Calculated properties

La3Ir2 [R-3]; a calculation of the electrons' pair interaction (RPA screening on LDA's bands, with Morel-Anderson retardation); μ* (ħω_ph = 25 meV): 0.12